Calculated properties

gas-phase dissociation Zr(MeCp)Me(OMe) → Zr(MeCp)Me + OCH3 by PBE0-D3(BJ)//ωB97X-D3(BJ) (remark: not checked against measurements) -> BDE at 0 K 4.90 eV
the reaction Al(CH3)2Cl* + CuCl* → Al(CH3)2Cl2* + Cu* on Al-terminated θ-CuAl2(001) by harmonic transition-state theory on r2SCAN+rVV10//rev-vdW-DF2 (remark: the same calculation in rev-vdW-DF2 missed its lab check on barriers; the surface itself rearranges; further bonds break past the saddle) -> base-10 logarithm of the per-site reverse rate constant in s⁻¹ at 300 °C and unit coverages 7.3
heavily doped SiGe (F-43m) with 3.7% substitution of Si by C ([C] = 8.7×10²⁰ cm⁻³), ordered alloy, periodically repeated neutral dopants, lattice constants fixed at the undoped r2SCAN values, no SOC by TASK on r2SCAN geometries (remark: not checked against measurements) -> conduction band velocity normalized to the undoped band's at the level one electron per dopant would reach (corrected for the dopant array's band folding) 0.87, spectral weight retained by the unfolded CB at the energy that one electron per dopant would fill it to 85 %, carbon admixture in the conduction band at the level reached if each dopant gave one electron 6.2 %, conduction-band character from the original atom on the dopant site before substitution, at the one-electron-per-dopant Fermi level 1.7 %
Ir (space group Fm-3m) by PBEsol on rescaled r2SCAN geometries (remark: not checked against measurements) -> bulk Sharvin conductance per unit area in the [1-21] direction at 300 K 2.02 ×10¹⁵ S/m²
gaseous Si(NH2)3, name: triamidosilicon by r2SCAN-D4//ωB97X-D3(BJ) (remark: not checked against measurements) -> IE_v 6.73 eV, adiabatic ionization potential 5.46 eV, vertical EA 0.01 eV, EA_adiab 0.55 eV, vertical detachment energy (VDE) of the anion 1.24 eV
amorphous SiO$_2$ with 4.1 OH per 100 Å² of surface, reaction [C7H18NO2Si]* + Ru(tmm)(CO)3 → [C7H18NO2Si]Ru(tmm)(CO)2* + CO (Ru(tmm)(CO)3 = tricarbonyl(trimethylenemethane)ruthenium) at a full inhibitor layer of (3-aminopropyl)triethoxysilane (bound by APTES + H* → SiC7H18NO2* + C2H6O; 1.4 per nm²), less one molecule per cell,, 1.45 nm² periodic slab, gas held at 10 Pa by transition-state theory on rev-vdW-DF2//r2SCAN+rVV10 (remark: not checked against measurements; an unconfirmed saddle; one patch of a glass that a learned potential made; the slab has a lower form; with estimated vibrations) -> log10 of the net rate per site in s⁻¹ at 150 °C, ignoring competing reactions -21.5, log10 of the net rate per site in s⁻¹ at 250 °C, ignoring competing reactions -17.7, log10 of the net rate per site in s⁻¹ at 350 °C, ignoring competing reactions -15.1
clean Si(001)-(2×1) with rebonded SB steps, reaction GeH2(g) → GeH2* (addition to dangling bonds; the Ge atom bridges the two sites) at the two atoms of the upper terrace's last dimer (bare Si and bare Si), in-plane supercell area 4.73 nm² by r2SCAN+rVV10 (remark: other bonds change too; the product isn't quite the equation's; the steps were kept buckled, though a level form with spins is lower in some methods) -> zero-point vibrational contribution to the energy of reaction, with the separated reactants as the zero of energy and the product as the final state 0.12 eV
4H-SiC, complex of nitrogen in an interstitial position and nitrogen in an interstitial position ($\mathrm{N_{i}}$–$\mathrm{N_{i}}$), 4H polytype, charge +1, spin 1/2, about C1 symmetry, nucleus: C with 2 N at 1.39 to 1.43 Å and 3 Si at 1.90 to 2.24 Å, 1.43 Å from the atom with the most spin by HSE06 (remark: this charge is never the stable one) -> isotropic ¹³C hyperfine coupling constant -11.0 MHz, b(¹³C) (where A∥ = a + 2b) 20.9 MHz, atomic spin population (Voronoi partitioning) 0.160 electrons, site-projected net spin of s character (PAW sphere) 0.002 electrons, p-orbital spin population in the atom's PAW sphere 0.091 electrons
amorphous phase of InGaZnO$_4$ (270 K/ps quench), O atom (bonded to 1 Ga and 2 Zn at 1.80 to 1.97 Å), pristine, quenched model 3 by HSE06 on r2SCAN geometries (remark: such values missed their lab check; a learned potential made the glass) -> ¹⁷O NMR quadrupolar coupling parameter C_Q 4.25 MHz
isolated neutral Ag–Te atom pair, energetically most favorable electronic state identified by scalar-relativistic r2SCAN -> HOMO energy at 2.4 Å -5.01 eV
LuOs2 (space group P63/mmc), averaged over orientations, single crystal with fully diffuse surfaces by PBEsol + a Boltzmann size-effect model (remark: not checked against measurements; its bulk resistivity comes from a calculation that missed its lab check; the mean free path is too short for Boltzmann transport to be reliable) -> electrical resistivity as a 5 nm thin film at 295 K 86.6 micro-ohm cm, electrical resistivity as a 10 nm thin film at 295 K 79.9 micro-ohm cm, electrical resistivity as a 20 nm thin film at 295 K 76.7 micro-ohm cm, electrical resistivity as a 50 nm thin film at 295 K 75.0 micro-ohm cm
bare W(110), Cl atom (bonded to Hf) of intact adsorbed HfCl4, coverage 0.88 per nm² by RPBE ΔSCF on r2SCAN+rVV10 geometries (remark: not checked against measurements; a charge-transfer final state, so the main line may lie higher) -> Cl 2p3/2 BE shift (after adding the work function of the surface without adsorbates, reference: Cl attached to Hf in HfCl$_4$ vapor) -3.03 eV
MoBr(CO)2⁻ + CO⁺ ion-pair channel of gas-phase MoBr(CO)3 under electron impact by r2SCAN-D4//ωB97X-D3(BJ) (remark: not checked against measurements) -> reaction threshold energy from thermochemistry at 0 K 13.41 eV
the gas-phase dissociation MoO2Cl(OMe)⁺ → MoOCl(OMe)⁺ + O by ωB97M-V//ωB97X-D3(BJ) (remark: not checked against measurements) -> 0 K dissociation energy 3.59 eV
beta-Si$_3$N$_4$ (space group P6$_3$/m), complex of carbon replacing silicon and phosphorus replacing silicon ($\mathrm{C_{Si}}$–$\mathrm{P_{Si}}$), charge 0, spin 1/2, about C1 symmetry, nucleus: Si with 4 N at 1.72 to 1.76 Å, 2.73 Å from the atom with the most spin by DD-PBE0 on HSE06 geometries -> atomic spin population (Voronoi partitioning) 0.014 electrons
wurtzite BeO (space group P6$_3$mc), phosphorus replacing oxygen ($\mathrm{P_{O}}$), q = -1, n$_{def}$ = 1 × 10²⁰ cm⁻³, no scattering by free carriers by HSE06 (partly with r2SCAN force constants) + T-matrix and Boltzmann transport (remark: the same calculation in r2SCAN missed its lab check on dopants that give free carriers; the defect's scattering is probably a little low; the change in the bonds probably reaches beyond the atoms calculated) -> κ$_L$ (⊥ c, 300 K) 181 W/(m·K), κ$_{ph}$(300 K) along c 191 W/(m·K)